Simulation summary

| Formula | Case | Method | Remark | Result |
|---|---|---|---|---|
| CHNH₂(ads) → CHNH(ads) + H(ads) on Al-terminated RuAl(100) | - | r2SCAN+rVV10//rev-vdW-DF2 | not checked against measurements | reaction energy with each species adsorbed separately -0.26 eV |
| dissociation of adsorbed BH₃ into adsorbed BH₂ and H on Mo(321) | - | rev-vdW-DF2 | not checked against measurements | reaction energy with each species adsorbed separately -0.64 eV |
| dissociation of adsorbed NH₃ into adsorbed NH₂ and H on Pt(111) | - | rev-vdW-DF2 | not checked against measurements | reaction energy with each species adsorbed separately 0.56 eV |
| amorphous Si3N4 with 4.3 NH2 and 4.3 NH per nm² | reaction N-H* + HfCp2Cl2 → N-Hf(C5H5)2Cl* + HCl (HfCp2Cl2 = dichlorobis(cyclopentadienyl)hafnium), 1.16 nm² cell | r2SCAN+rVV10 | not checked against measurements; its edge-sharing tetrahedra may be unusually reactive; one patch of a glass that a learned potential made; the slab has a lower form | energy of the separated products relative to the separated reactants 0.54 eV |
| step H₂O* + Cl* → HCl* + OH* on the Ni-terminated δ-Ni₂Si(100) surface (axis setting b < a < c) | - | r2SCAN+rVV10//rev-vdW-DF2 | not checked against measurements | reaction energy with each species adsorbed separately 0.83 eV |
| conversion of Rh(CH₂CHCH₂)₃* + H* to Rh(CH₂CHCH₂)₂* + CH₃CHCH₂* on the Si-terminated (011) slab of RhSi in the MnP structure (unit cell with b < a < c) | - | rev-vdW-DF2 | this method puts whole depositions too far uphill | reaction energy with each species adsorbed separately -2.28 eV |
| surface reaction CH₂NH₂(ads) → CHNH₂(ads) + H(ads) on ScSi(010) with mixed Sc/Si termination (c < a < b) | - | optB88-vdW//rev-vdW-DF2 | not checked against measurements | reaction energy with each species adsorbed separately 0.69 eV |
| otherwise clean, 2×1-reconstructed (001) face of silicon with rebonded steps of type SB | reaction Cl* + H* → HCl(g) (recombinative desorption) at two neighbouring rebonded atoms at a step's foot (Si-Cl and Si-H), cell cross-section 4.73 nm² parallel to the surface | HSE06-D3(BJ)//r2SCAN+rVV10 | not checked against measurements; a structure isn't fully relaxed; other bonds change too; the steps were kept buckled, though a level form with spins is lower in some methods | reaction energy to the separated products 3.08 eV |
| SiH₂F₂(ads) → SiHF₂(ads) + H(ads) on Si-terminated NiSi₂(111) | - | optB88-vdW//rev-vdW-DF2 | not checked against measurements | reaction energy with each species adsorbed separately -0.62 eV |
| OH-containing amorphous SiO₂ (OH/Si molar ratio 1/6, cell composition Si₃₆O₇₅H₆) | reaction Si-OH + H2 → Si-H + H2O of one molecule with one Si-OH bond, local geometry of one site picked for a low-energy final state: 1.6 Å bond from the attacked Si (4 O ligands) to the leaving O (bound to 1 H and 1 Si, 118° apart) | r2SCAN+rVV10 | this method missed its lab check on reaction energies; the glass is a bond-switching model | ΔE_rxn (vs. free molecule + empty glass, by-product removed to the gas phase, negative = favourable) 1.03 eV |
| reaction H2* → 2 H* on Si-terminated tetragonal MoSi2(112) precovered with 16.9 Si per nm² | 1.24 nm² of surface per periodic cell | RPBE//rev-vdW-DF2 | not checked against measurements; the surface itself rearranges; the layer rearranges into a lower form than its reference; the layer has a lower arrangement that the search missed | reaction energy with each species adsorbed separately -1.23 eV |
| Ti(NH)Br₄* → Ti(NH)Br₃* + Br* on N/Ti-terminated TiN(100) | - | optB88-vdW//rev-vdW-DF2 | this method puts whole depositions too far uphill | reaction energy with each species adsorbed separately -0.90 eV |
| amorphous SiO2 with 4.1 OH per nm² | reaction O-H* + Ru(acac)2(CO)2 → O-Ru(acac)(CO)2* + Hacac (Ru(acac)2(CO)2 = bis(acetylacetonato)dicarbonylruthenium), 1.45 nm² cell | ωB97M-V//r2SCAN+rVV10 | not checked against measurements; one patch of a glass that a learned potential made; the slab has a lower form | ΔE_r for forming the adsorbed products from the non-interacting reactants -1.00 eV; energy of the separated products relative to the separated reactants 1.06 eV; ΔE_rxn (separated reactants → separated products, surface annealed) 0.73 eV; ΔE_des (gaseous product) 2.06 eV |
| Al(CH₃CH(CH₂)CH₃)2* dissociation to Al(CH₃CH(CH₂)CH₃)* + CH₃CH(CH₂)CH₃* on the mixed Al/Co termination of CoAl(110) | - | RPBE//rev-vdW-DF2 | this method puts whole depositions too far uphill | reaction energy with each species adsorbed separately -0.63 eV |
| dissociation of adsorbed CH₃CH₂CH₂ into adsorbed CH₃CHCH₂ and H on W(110) | - | optB88-vdW//rev-vdW-DF2 | not checked against measurements | reaction energy with each species adsorbed separately -0.54 eV |
| Ru(0001), with a quarter layer of O in hcp hollows (2×2) | reaction RuCp2 → Ru(C5H5)* + C5H5* (RuCp2 = bis(cyclopentadienyl)ruthenium), 1.01 nm² cell | RPBE//r2SCAN+rVV10 | not checked against measurements | reaction energy to the adsorbed products relative to the separated reactants (annealed surface) 1.34 eV |